Computed values

Within r²SCAN shifted to the HSE06 gap, Hf2O(AsO4)2 [C2/m, #12] is found to have a threshold energy for direct absorption of 1 per micrometer of 6.90 eV, a calculated optical absorption onset relative to Eg of 0.60 eV, a threshold energy for direct absorption of 10 per micrometer of 7.17 eV, an absorption coefficient at 589 nm from direct transitions of 0.00 per μm and an ideal solar conversion efficiency of a 0.5 micron thick PV cell without phonon-assisted absorption of 0.0 %.
Within r²SCAN shifted to the HSE06 gap with spin–orbit coupling, RbBi3O4Cl2 [Amm2, #38] is found to have a threshold energy for direct absorption of 1 per micrometer of 3.39 eV, a calculated optical absorption onset relative to Eg of 0.20 eV, a threshold energy for direct absorption of 10 per micrometer of 4.11 eV, an absorption coefficient at 589 nm from direct transitions of 0.00 per μm and an ideal solar conversion efficiency of a 0.5 micron thick PV cell without phonon-assisted absorption of 1.5 %.